DFT results

When the (100) surface of AgIn2PSe2 [I-4m2] (4.2 Å film) is calculated with MS1, the ionization energy is 4.57 eV.
We ran SevenNet-l3i5 (machine-learned potential) on a neutral Sb vacancy (next to 2 Sn and 2 Zn) in ZnGaSnSb3 [Imm2] (30-atom cell, from the pure elements) and found that its formation energy is 0.69 eV.
We ran r2SCAN on neutral V_P in tetragonal Ga₃InP₂Sb₂ [P-4m2] (32 atoms/cell) and found that its mean outward shift of the defect site's first shell of neighbours is -0.288 Å and its largest shift of a host atom is 0.433 Å.
We ran PBEsol on rhombohedral Ti₂GeN [R-3m] and found that its density of states within about 0.4 eV of the Fermi level is 0.653 states/eV per atom.
We ran PBEsol on monoclinic Co₃Ir₃Cu₂Al₆ intermetallic [Pm] and found that its density of states within about 0.4 eV of the Fermi level is 0.758 states/eV per atom, its spin polarisation near the Fermi level is -13.24 %, its largest spin moment on one atom is 1.466 μB and its energy of mixing from Co3CuAl3 and Ir3CuAl3 in the R3m structure is -3.181 meV/atom.
When neutral V_Bi (next to 3 I, 2 S and 1 Te) in a sheet of Bi₂STeI₂ (36 atoms/cell) is calculated with r²SCAN+D4, the net spin moment of the cell is 1 μB and the largest spin moment on one atom is 0.336 μB.
We ran r2SCAN on the (100) surface of CaCoSi [P4/nmm] (5.8 Å film) and found that its mean distance to the nearest neighbour is 2.434 Å, its distance between the film's outermost nuclei is 4.571 Å and its shortest distance between two atoms is 2.211 Å.
We ran r²SCAN-L on orthorhombic LaCo₂Ga₅ intermetallic [Immm] (remark: doubtful: it includes the strain energy of another functional's geometry) and found that its formation energy is -0.44 eV/atom.
We ran LDA on Pb_In (site 1 of 2) in trigonal Y₉In₃O₂ (yttrium indium oxide) [P-3m1] (on 1 of 6 sublattice sites) and found that its density of states within about 0.4 eV of the Fermi level is 0.813 states/eV per atom.
We ran rev-vdW-DF2 on the (0001) surface plane of trigonal TaAlSi (tantalum aluminum silicide) [P3₂12] (13.5 Å slab) and found that its work function is 4.14 eV.
We ran r2SCAN on orthorhombic SrMg₂O₃ (strontium magnesium oxide) [Immm] and found that its bulk modulus is 125 GPa.
When As_Se (site 3 of 3) in orthorhombic ordered GaSe₀.₇₅S₀.₂₅ [Pmc2₁] (on 1 of 12 sublattice sites) is calculated with r²SCAN+rVV10, the substitution energy is 1.75 eV.